LDA predicts that a parallel bilayer of H-WTe2 on ZrS2 midway between AbC AbA and AbC BcB stacking (sites lettered from the bottom, anions in capitals, strained to a common lattice) (remark: not checked against measurements; rough, as the gap is nearly or fully closed) has an energy relative to AbC AbA stacking of 35.20 meV per unit cell, a vertical separation between the closest atomic planes of neighboring layers of 3.124 Å and an electrostatic potential step Δφ across the slab (vacuum above minus below) of 637.8 mV.